With a mean-field microkinetic model on rev-vdW-DF2 (worse than guessing on published processes), we obtain for a thermal ALD process for Mo₂N with a MoF₅ dose, then a N₂H₄ dose, on Mo/N-terminated β-Mo₂N(001) (doses: 10 Pa for 2 s then 100 Pa for 10 s, with 5 s purges) (remark: this model missed its lab check; the model lacks some of a nitride's states, so a lack of growth may be false; growth from the precursor alone may be false; saturation is unsure, as dense layers rebuild the surface; no growth of Mo2N; that may be false, as this functional puts deposition too far uphill) a net Mo growth per cycle (100 °C) of 0.00 atoms/nm², a net N growth per cycle (100 °C) of 0.00 atoms/nm², a net Mo growth per cycle (200 °C) of 0.00 atoms/nm², a net N growth per cycle (200 °C) of 0.00 atoms/nm², a net Mo growth per cycle (300 °C) of 0.00 atoms/nm² and a net N growth per cycle (300 °C) of 0.00 atoms/nm².

With a mean-field microkinetic model on r2SCAN+rVV10//rev-vdW-DF2 (worse than guessing on published processes), we obtain for thermally activated (plasma-free) ALD of Mo₅Si₃ on Mo₅Si₃(110) with Si termination, exposures in the order MoO₂Cl₂, SiHCl₃, H₂ (doses: 10 Pa for 2 s then 100 Pa for 10 s then 100 Pa for 10 s, with 5 s purges) (remark: this model missed its lab check; some by-products' volatility is assumed; saturation is unsure, as dense layers rebuild the surface; no growth of Mo5Si3, with solid SiO2 favoured; that may be false, as this functional puts deposition too far uphill) a net Mo growth per cycle (400 °C) of 0.00 atoms/nm² and a net Si growth per cycle (400 °C) of 0.00 atoms/nm².

With a mean-field microkinetic model on optB88-vdW//rev-vdW-DF2 (worse than guessing on published processes), we obtain for three-step thermal ALD of Mo on the Mo(111) surface with sequential Mo(CO)₆, O₂ and H₂ exposures (doses: 10 Pa for 2 s then 100 Pa for 10 s then 100 Pa for 10 s, with 5 s purges) (remark: this model missed its lab check; the model has no sink for the precursor's carbon, so any that stays limits growth; saturation is unsure, as dense layers rebuild the surface; unlimited, CVD-like growth from an endless supply of gas, with solid C favoured; the precursor alone deposits more if its residues can form a compound) a net Mo growth per cycle (200 °C) of 190 atoms/nm², a net Mo growth per cycle (300 °C) of 25000 atoms/nm² and a net Mo growth per cycle (400 °C) of 17000 atoms/nm².

Calculations on thermal ALD of MoSi₂ from Mo(PF₃)₆ followed by SiH₄ and then H₂ on the Si-terminated h-MoSi₂(101̄1) surface (doses: 10 Pa for 2 s then 100 Pa for 10 s then 100 Pa for 10 s, with 5 s purges) with a mean-field microkinetic model on RPBE//rev-vdW-DF2 (worse than guessing on published processes) (remark: this model missed its lab check; no growth of MoSi2; that may be false, as this functional puts deposition too far uphill) yield a net Mo growth per cycle (100 °C) of 0.00 atoms/nm², a net Si growth per cycle (100 °C) of 0.00 atoms/nm², a net Mo growth per cycle (200 °C) of 0.00 atoms/nm², a net Si growth per cycle (200 °C) of 0.00 atoms/nm², a net Mo growth per cycle (300 °C) of 0.00 atoms/nm² and a net Si growth per cycle (300 °C) of 0.00 atoms/nm².

With a mean-field microkinetic model on rev-vdW-DF2 (worse than guessing on published processes), we obtain for thermal ALD of Mo3Si on Si-terminated Mo3Si(110) from MoBr4, then SiH3CH3 (doses: 10 Pa for 2 s then 100 Pa for 10 s, with 5 s purges) (remark: this model missed its lab check; growth from the precursor alone may be false; saturation is unsure, as dense layers rebuild the surface; self-limited growth, off the film's composition, with solid C favoured) a net Mo growth per cycle (100 °C) of 2.0 atoms/nm².